DFT results

| Formula | Case | Theory | Remark | Result |
|---|---|---|---|---|
| amorphous indium gallium zinc oxide with an atomic ratio of In:Ga:Zn = 3:1:2 | 11 non-hydroxyl O atoms (those within 4 Å of the defect) at interstitial H (charge +1; as a hydroxyl; nearest metals In at 2.6 Å, In at 2.7 Å, Ga at 2.9 Å, In at 3.0 Å and Ga at 3.1 Å) | r²SCAN | not checked against measurements; a learned potential made the glass; without the cell's charged background, about 0.2 eV higher per unit of positive charge | mean initial-state O 1s binding-energy shift (relative to the same atoms without the defect) 0.11 eV |
| low-density non-crystalline InGaZnO4 (mass density 5.53 g/cm³) | 96 O atoms, quenched, defect-free, sample ID 7 | r²SCAN | not checked against measurements; a learned potential made the glass | mean initial-state O 1s binding-energy shift (of the 6 bonded to 2 Ga and 1 Zn, relative to the mean of all) 0.07 eV; mean initial-state O 1s binding-energy shift (of the 4 bonded to 3 Ga, relative to the mean of all) 0.29 eV; mean initial-state O 1s binding-energy shift (of the 7 bonded to 1 Ga and 2 Zn, relative to the mean of all) -0.26 eV; mean initial-state O 1s binding-energy shift (of the 6 bonded to 2 In and 1 Ga, relative to the mean of all) -0.13 eV; mean initial-state O 1s binding-energy shift (of the 12 bonded to 2 In, 1 Ga and 1 Zn, relative to the mean of all) 0.14 eV; mean initial-state O 1s binding-energy shift (of the 6 bonded to 2 In and 1 Zn, relative to the mean of all) -0.36 eV |
| non-crystalline In2O3 | 12 O atoms (those within 4 Å of the defect) at an O vacancy holding one H (charge +1; as H on metal; the missing O was bonded to 3 In; nearest metals In at 1.9 Å, In at 2.3 Å, In at 2.4 Å, In at 3.4 Å and In at 4.0 Å) | r²SCAN | not checked against measurements; a learned potential made the glass; without the cell's charged background, about 0.2 eV higher per unit of positive charge | mean initial-state O 1s binding-energy shift (relative to the same atoms without the defect) 0.17 eV |
| amorphous Ga2O3 | 14 O atoms (those within 4 Å of the defect) at interstitial H (charge -1; as H on metal; nearest metals Ga at 1.5 Å, Ga at 2.9 Å, Ga at 2.9 Å, Ga at 3.0 Å and Ga at 3.0 Å) | r²SCAN | not checked against measurements; a learned potential made the glass; usually not the lowest form at this charge; includes a lasting rearrangement of the glass; without the cell's charged background, about 0.2 eV higher per unit of positive charge | mean initial-state O 1s binding-energy shift (relative to the same atoms without the defect) 0.13 eV |
| all-amorphous HfO2-on-InGa3Zn2O8 stack | model's 3 O atoms bonded to three Ga and one Zn in the amorphous InGa3Zn2O8 in a stack | PBEsol on HSE06 geometries | atoms' shifts narrowly missed their lab check; one small model of the interface | mean initial-state O 1s binding-energy shift (relative to the mean line inside the amorphous InGa3Zn2O8) 0.66 eV; lowest initial-state O 1s binding-energy shift (relative to the mean line inside the amorphous InGa3Zn2O8) 0.41 eV; highest initial-state O 1s binding-energy shift (relative to the mean line inside the amorphous InGa3Zn2O8) 0.91 eV |
| amorphous In-Ga-O with In:Ga = 1:1 | 11 non-hydroxyl O atoms (those within 4 Å of the defect) at interstitial H (charge -1; as a hydroxyl; nearest metals Ga at 2.6 Å, In at 2.6 Å, In at 2.6 Å, In at 2.7 Å and In at 3.2 Å) | r²SCAN | not checked against measurements; a learned potential made the glass; it may ionize in a larger cell; metals trap two of the electrons, and in HSE06 such forms are almost never as stable as charge +1; without the cell's charged background, about 0.2 eV higher per unit of positive charge | mean initial-state O 1s binding-energy shift (relative to the same atoms without the defect) -0.14 eV |
| amorphous In-Ga-Zn oxide (In:Ga:Zn = 5:1:3) | 12 O atoms (those within 4 Å of the defect) at an O vacancy holding one H (charge +1; as H on metal; the missing O was bonded to 2 In and 2 Zn; nearest metals Zn at 1.7 Å, In at 2.5 Å, In at 2.7 Å, Zn at 2.8 Å and Ga at 3.1 Å) | r²SCAN | not checked against measurements; a learned potential made the glass; includes a lasting rearrangement of the glass; without the cell's charged background, about 0.2 eV higher per unit of positive charge | mean initial-state O 1s binding-energy shift (relative to the same atoms without the defect) -0.06 eV |
| amorphous In-Zn-O with In:Zn = 1:1 | 13 O atoms (those within 4 Å of the defect) at interstitial H (charge -1; as H on metal; nearest metals Zn at 1.7 Å, Zn at 1.8 Å, In at 2.8 Å, Zn at 2.9 Å and Zn at 3.1 Å) | r²SCAN | not checked against measurements; a learned potential made the glass; usually not the lowest form at this charge; without the cell's charged background, about 0.2 eV higher per unit of positive charge | mean initial-state O 1s binding-energy shift (relative to the same atoms without the defect) -0.14 eV |
| amorphous Al2O3 on amorphous SiO2 | model's 2 O atoms bonded to four Al in the amorphous Al2O3 in a stack | PBEsol on HSE06 geometries | atoms' shifts narrowly missed their lab check; one small model of the interface | mean initial-state O 1s binding-energy shift (relative to the mean line inside the amorphous Al2O3) 0.31 eV; lowest initial-state O 1s binding-energy shift (relative to the mean line inside the amorphous Al2O3) 0.28 eV; highest initial-state O 1s binding-energy shift (relative to the mean line inside the amorphous Al2O3) 0.33 eV |
| amorphous Al2O3 on monolayer MoS2 | model's 65 O atoms bonded to three Al in the amorphous Al2O3 in a stack | PBEsol on HSE06+D3(BJ) geometries | atoms' shifts narrowly missed their lab check; one small model of the interface | mean initial-state O 1s binding-energy shift (relative to the mean line inside the amorphous Al2O3) -0.02 eV; lowest initial-state O 1s binding-energy shift (relative to the mean line inside the amorphous Al2O3) -1.03 eV; highest initial-state O 1s binding-energy shift (relative to the mean line inside the amorphous Al2O3) 1.44 eV |
| amorphous indium gallium zinc oxide with an atomic ratio of In:Ga:Zn = 1:1:2 | 11 O atoms (those within 4 Å of the defect) at an O vacancy (charge +2; the missing O was bonded to 1 In and 3 Zn; nearest metals Zn at 2.0 Å, Zn at 2.0 Å, Zn at 2.3 Å, In at 2.4 Å and In at 3.3 Å) | r²SCAN | not checked against measurements; a learned potential made the glass; includes a lasting rearrangement of the glass; without the cell's charged background, about 0.2 eV higher per unit of positive charge | mean initial-state O 1s binding-energy shift (relative to the same atoms without the defect) 0.32 eV |
| amorphous In-Ga-Zn oxide (In:Ga:Zn = 1:2:1) | 13 non-hydroxyl O atoms (those within 4 Å of the defect) at interstitial H (charge -1; as a hydroxyl; nearest metals In at 2.5 Å, In at 2.6 Å, In at 2.6 Å, Ga at 2.9 Å and In at 3.0 Å) | r²SCAN | not checked against measurements; a learned potential made the glass; it may ionize in a larger cell; metals trap two of the electrons, and in HSE06 such forms are almost never as stable as charge +1; includes a lasting rearrangement of the glass; without the cell's charged background, about 0.2 eV higher per unit of positive charge | mean initial-state O 1s binding-energy shift (relative to the same atoms without the defect) 0.02 eV |
| amorphous indium gallium zinc oxide with an atomic ratio of In:Ga:Zn = 1:3:6 | 84 O atoms, quenched, defect-free, sample ID 3 | r²SCAN | not checked against measurements; a learned potential made the glass | mean initial-state O 1s binding-energy shift (of the 8 bonded to 1 In, 1 Ga and 2 Zn, relative to the mean of all) 0.10 eV; mean initial-state O 1s binding-energy shift (of the 3 bonded to 1 In and 2 Zn, relative to the mean of all) -0.28 eV; mean initial-state O 1s binding-energy shift (of the 9 bonded to 1 In and 3 Zn, relative to the mean of all) -0.18 eV; mean initial-state O 1s binding-energy shift (of the 3 bonded to 3 Zn, relative to the mean of all) -0.43 eV; mean initial-state O 1s binding-energy shift (of the 3 bonded to 4 Zn, relative to the mean of all) -0.18 eV |
| amorphous Ga-Zn oxide (Ga:Zn = 1:1) | 10 O atoms (those within 4 Å of the defect) at an O vacancy (charge 0; the missing O was bonded to 2 Ga and 2 Zn; nearest metals Ga at 1.4 Å, Ga at 1.6 Å, Zn at 2.3 Å, Zn at 2.8 Å and Zn at 2.9 Å) | r²SCAN | not checked against measurements; a learned potential made the glass | mean initial-state O 1s binding-energy shift (relative to the same atoms without the defect) 0.02 eV |
| amorphous In-Ga-O with In:Ga = 2:1 | 14 O atoms (those within 4 Å of the defect) at an O vacancy holding one H (charge +1; as H on metal; the missing O was bonded to 2 In and 1 Ga; nearest metals In at 2.0 Å, In at 2.1 Å, Ga at 2.8 Å, In at 3.1 Å and Ga at 3.2 Å) | r²SCAN | not checked against measurements; a learned potential made the glass; includes a lasting rearrangement of the glass; without the cell's charged background, about 0.2 eV higher per unit of positive charge | mean initial-state O 1s binding-energy shift (relative to the same atoms without the defect) -0.01 eV |
| amorphous In-Ga-Zn oxide (In:Ga:Zn = 2:1:1) | 13 non-hydroxyl O atoms (those within 4 Å of the defect) at interstitial H (charge +1; as a hydroxyl; nearest metals Zn at 2.6 Å, In at 2.6 Å, In at 2.6 Å, Zn at 3.0 Å and Ga at 3.0 Å) | r²SCAN | not checked against measurements; a learned potential made the glass; without the cell's charged background, about 0.2 eV higher per unit of positive charge | mean initial-state O 1s binding-energy shift (relative to the same atoms without the defect) 0.14 eV |
| amorphous indium gallium zinc oxide with an atomic ratio of In:Ga:Zn = 4:2:3 | 12 O atoms (those within 4 Å of the defect) at an O vacancy (charge +2; the missing O was bonded to 2 In, 1 Ga and 1 Zn; nearest metals Zn at 1.8 Å, Ga at 2.5 Å, In at 2.6 Å, In at 2.7 Å and Zn at 3.5 Å) | r²SCAN | not checked against measurements; a learned potential made the glass; the structure isn't a minimum in HSE06; without the cell's charged background, about 0.2 eV higher per unit of positive charge | mean initial-state O 1s binding-energy shift (relative to the same atoms without the defect) 0.06 eV |
| amorphous In-Zn-O with In:Zn = 1:3 | 81 O atoms, quenched, defect-free, sample ID 4 | r²SCAN | not checked against measurements; a learned potential made the glass | mean initial-state O 1s binding-energy shift (of the 16 bonded to 2 In and 2 Zn, relative to the mean of all) 0.04 eV; mean initial-state O 1s binding-energy shift (of the 7 bonded to 3 In and 1 Zn, relative to the mean of all) 0.10 eV; mean initial-state O 1s binding-energy shift (of the 34 bonded to 1 In and 3 Zn, relative to the mean of all) 0.01 eV; mean initial-state O 1s binding-energy shift (of the 3 bonded to 1 In and 4 Zn, relative to the mean of all) 0.26 eV; mean initial-state O 1s binding-energy shift (of the 14 bonded to 4 Zn, relative to the mean of all) -0.02 eV |
| amorphous indium gallium zinc oxide with an atomic ratio of In:Ga:Zn = 10:1:1 | 12 non-hydroxyl O atoms (those within 4 Å of the defect) at interstitial H (charge -1; as a hydroxyl; nearest metals In at 2.4 Å, In at 2.5 Å, In at 2.6 Å, In at 2.7 Å and In at 2.9 Å) | r²SCAN | not checked against measurements; a learned potential made the glass; the structure isn't a minimum in HSE06; it may ionize in a larger cell; metals trap two of the electrons, and in HSE06 such forms are almost never as stable as charge +1; includes a lasting rearrangement of the glass; without the cell's charged background, about 0.2 eV higher per unit of positive charge | mean initial-state O 1s binding-energy shift (relative to the same atoms without the defect) 0.04 eV |
| a-HfO2/a-SiO2 between TiN(001) electrodes with 1.7 extra O atoms per nm² | model's 35 O atoms bonded to two Si in the amorphous SiO2 in a stack | PBEsol on r²SCAN geometries | atoms' shifts narrowly missed their lab check; one small model of the interface; the shift's zero is unsure by a few tenths of an eV; includes this model's interface dipole | mean initial-state O 1s binding-energy shift (relative to the mean line 3 to 5.5 Å from the metal in the amorphous HfO2) 0.32 eV; lowest initial-state O 1s binding-energy shift (relative to the mean line 3 to 5.5 Å from the metal in the amorphous HfO2) -0.56 eV; highest initial-state O 1s binding-energy shift (relative to the mean line 3 to 5.5 Å from the metal in the amorphous HfO2) 1.13 eV |
| amorphous In-Ga-Zn oxide (In:Ga:Zn = 2:2:1) | 12 O atoms (those within 4 Å of the defect) at interstitial H (charge -1; as H on metal; nearest metals Ga at 1.5 Å, Ga at 2.5 Å, In at 2.6 Å, In at 3.0 Å and In at 3.1 Å) | r²SCAN | not checked against measurements; a learned potential made the glass; usually not the lowest form at this charge; includes a lasting rearrangement of the glass; without the cell's charged background, about 0.2 eV higher per unit of positive charge | mean initial-state O 1s binding-energy shift (relative to the same atoms without the defect) -0.11 eV |
| monoclinic HfO2(001) on amorphous SiO2 | model's 62 O atoms bonded to two Si in the amorphous SiO2 in a stack | PBEsol on HSE06 geometries | atoms' shifts narrowly missed their lab check; one small model of the interface; includes this model's interface dipole | mean initial-state O 1s binding-energy shift (relative to the mean line inside the monoclinic HfO2) 0.11 eV; lowest initial-state O 1s binding-energy shift (relative to the mean line inside the monoclinic HfO2) -0.33 eV; highest initial-state O 1s binding-energy shift (relative to the mean line inside the monoclinic HfO2) 0.75 eV |
| amorphous indium gallium zinc oxide with an atomic ratio of In:Ga:Zn = 5:1:6 | 12 non-hydroxyl O atoms (those within 4 Å of the defect) at interstitial H (charge +1; as a hydroxyl; nearest metals Zn at 2.6 Å, In at 2.7 Å, In at 2.7 Å, In at 2.9 Å and Zn at 2.9 Å) | r²SCAN | not checked against measurements; a learned potential made the glass; without the cell's charged background, about 0.2 eV higher per unit of positive charge | mean initial-state O 1s binding-energy shift (relative to the same atoms without the defect) 0.03 eV |
| amorphous In-Zn-O with In:Zn = 1:2 | 12 O atoms (those within 4 Å of the defect) at an O vacancy holding one H (charge +1; as H on metal; the missing O was bonded to 2 In and 2 Zn; nearest metals Zn at 1.9 Å, In at 2.1 Å, In at 2.3 Å, Zn at 2.9 Å and Zn at 3.5 Å) | r²SCAN | not checked against measurements; a learned potential made the glass; without the cell's charged background, about 0.2 eV higher per unit of positive charge | mean initial-state O 1s binding-energy shift (relative to the same atoms without the defect) 0.15 eV |
| amorphous indium gallium zinc oxide with an atomic ratio of In:Ga:Zn = 1:3:2 | 10 O atoms (those within 4 Å of the defect) at an O vacancy holding one H (charge +1; as H on metal; the missing O was bonded to 1 In and 3 Ga; nearest metals Ga at 1.6 Å, Ga at 2.3 Å, In at 2.4 Å, Ga at 2.5 Å and Ga at 3.1 Å) | r²SCAN | not checked against measurements; a learned potential made the glass; without the cell's charged background, about 0.2 eV higher per unit of positive charge | mean initial-state O 1s binding-energy shift (relative to the same atoms without the defect) 0.13 eV |
| amorphous In-Ga-O with In:Ga = 3:1 | 11 O atoms (those within 4 Å of the defect) at an O vacancy (charge +2; the missing O was bonded to 4 In; nearest metals In at 2.4 Å, In at 2.5 Å, In at 2.6 Å, In at 3.1 Å and In at 3.2 Å) | r²SCAN | not checked against measurements; a learned potential made the glass; includes a lasting rearrangement of the glass; without the cell's charged background, about 0.2 eV higher per unit of positive charge | mean initial-state O 1s binding-energy shift (relative to the same atoms without the defect) 0.07 eV |
| Al2O3/4H-SiC(0001) | model's 4 O atoms bonded to one Al and one Si in the amorphous Al2O3 in a stack | PBEsol on HSE06 geometries | atoms' shifts narrowly missed their lab check; one small model of the interface | mean initial-state O 1s binding-energy shift (relative to the mean line inside the amorphous Al2O3) -1.09 eV; lowest initial-state O 1s binding-energy shift (relative to the mean line inside the amorphous Al2O3) -1.50 eV; highest initial-state O 1s binding-energy shift (relative to the mean line inside the amorphous Al2O3) -0.57 eV |
| TiN(001)/a-HfO2/TiN(001) MIM structure with 5.2 added oxygen atoms per nm² | model's 20 O atoms bonded to two Hf and one Ti in the amorphous HfO2 in a stack | PBEsol on r²SCAN geometries | atoms' shifts narrowly missed their lab check; one small model of the interface; the stack has a lower, rebuilt form; the shift's zero is unsure by a few tenths of an eV | mean initial-state O 1s binding-energy shift (relative to the mean line 3 to 5.5 Å from the metal in the amorphous HfO2) 0.46 eV; lowest initial-state O 1s binding-energy shift (relative to the mean line 3 to 5.5 Å from the metal in the amorphous HfO2) 0.32 eV; highest initial-state O 1s binding-energy shift (relative to the mean line 3 to 5.5 Å from the metal in the amorphous HfO2) 0.64 eV |
| amorphous ZrO2 on amorphous SiO2 | model's 20 O atoms bonded to four Zr in the amorphous ZrO2 in a stack | PBEsol on HSE06 geometries | atoms' shifts narrowly missed their lab check; one small model of the interface | mean initial-state O 1s binding-energy shift (relative to the mean line inside the amorphous ZrO2) 0.16 eV; lowest initial-state O 1s binding-energy shift (relative to the mean line inside the amorphous ZrO2) -0.22 eV; highest initial-state O 1s binding-energy shift (relative to the mean line inside the amorphous ZrO2) 0.47 eV |
| amorphous indium gallium zinc oxide with an atomic ratio of In:Ga:Zn = 3:1:1 | 11 O atoms (those within 4 Å of the defect) at an O vacancy (charge +2; the missing O was bonded to 3 In; nearest metals In at 2.1 Å, In at 2.2 Å, In at 2.3 Å, In at 3.2 Å and In at 3.3 Å) | r²SCAN | not checked against measurements; a learned potential made the glass; without the cell's charged background, about 0.2 eV higher per unit of positive charge | mean initial-state O 1s binding-energy shift (relative to the same atoms without the defect) 0.38 eV |